Calculated properties

BaSrHfZrO6 (Pmmm, No. 47), +1% uniaxial strain along [001]
functional: B3LYP
calculated smallest direct gap: 5.372 eV

Ba2ZrHfO6 (P4/mmm, No. 123)
functional: RPBE
volume: 15 Å³/atom

arsenopyrite-type cobalt diantimonide, +3% biaxial strain in the (001) plane, other dimensions held
functional: PET-OMat-S (machine-learned potential)
energy relative to the unstrained cell: 25.44 meV/atom
mean in-plane stress, positive in tension: 6.196 GPa

HfTi2VS8 (Pmmm), +1% biaxial strain in the (100) plane
functional: SevenNet-0 (machine-learned potential)
volume: 20 Å³/atom

MgZnSe2 (P63mc)
functional: PBE
calculated band gap: 1.6 eV

Ga2Al2SnO8 (C2/m), +2% biaxial strain in the (001) plane
functional: PBEsol
electron effective mass: 0.31 m_e

2H-lead iodide (P-3m1, No. 164)
functional: PBE+D3(BJ)
electron effective mass: 0.32 m_e

B7N6As (I-4m2, No. 119)
functional: PBEsol
density: 3.912 g/cm³
mean distance to the nearest neighbour: 1.621 Å
lattice constant a: 2.540 Å
lattice constant c: 30.87 Å
mean distance from the As site to its 4 nearest neighbours: 2.540 Å

rock salt tin arsenide
functional: PBEsol
density of states within about 0.2 eV of the Fermi level: 0.329 states/eV per atom
mean Fermi velocity: 14.54 10⁵ m/s

Ta4C3N (Fmm2, No. 42), +1.12% shear strain between [100] and [010]
functional: MACE-MPA-0 (machine-learned potential)
energy relative to the unstrained cell: 0.180 meV/atom
shear stress: 0.449 GPa

bismuth antimonide (BiSb) (R3m, No. 160)
functional: r2SCAN+SOC
remark: doubtful: it includes the strain energy of another functional's geometry
energy relative to the P4/mmm structure: -90.60 meV/atom

La2Y2Si3 (P-6m2, No. 187), at 4.5 GPa
functional: LDA (VWN)
density of states within about 0.2 eV of the Fermi level: 0.924 states/eV per atom

L12 Pd3Fe (Pm-3m)
functional: revPBE
volume: 15 Å³/atom

HgZn5Se6 (Pm, No. 6), +1% biaxial strain in the (001) plane
functional: mBJ
hole mass (harmonic mean over directions): 0.449 m_e

Ga5Al3Se6S2 (P3m1, No. 156)
functional: PBE+D3(BJ)
lattice constant a: 3.718 Å
lattice constant c: 31.86 Å
density: 4.213 g/cm³
mean distance to the nearest neighbour: 2.437 Å
shortest distance from Al to its first shell of neighbours: 2.446 Å
longest distance from Al to its first shell of neighbours: 2.562 Å

Ag4Pd (Ccce)
functional: PBE
volume: 19 Å³/atom

ordered Si0.25Ge0.75C (P-43m, No. 215), +3% biaxial strain in the (111) plane
functional: HSE06@PBE
calculated smallest direct gap: 2.301 eV

SnSiGe2 (I-42d), -1% biaxial strain in the (001) plane
functional: PBEsol
lattice constant a: 5.773 Å
lattice constant c: 11.67 Å
density: 4.987 g/cm³
mean distance to the nearest neighbour: 2.459 Å
shortest distance from Si to its first shell of neighbours: 2.405 Å
longest distance from Si to its first shell of neighbours: 2.405 Å

YSc2GaN4 (I-4m2, No. 119)
functional: PBEsol
formation energy: -1.4 eV/atom

Sr2TiRuO6 (P4/mmm)
functional: rVV10
formation energy: -2.7 eV/atom

Mn2SnS4 (Cmmm, No. 65), -2.4% biaxial strain in the (001) plane
functional: r²SCAN
magnetic moment: 0.0 μB/atom

wurtzite zinc oxide, -1% uniaxial strain along [1-100]
functional: PW91
lowest optical phonon at the zone centre (negative if imaginary): 97.60 cm⁻¹

PbSnHf2O6 (P4/mmm, No. 123)
functional: MACE-MPA-0 (machine-learned potential)
volume: 14 Å³/atom

SnGeO3 (C2/m), +1.5% biaxial strain in the (001) plane
functional: PET-OMat-S+D3(BJ) (machine-learned potential)
volume: 14 Å³/atom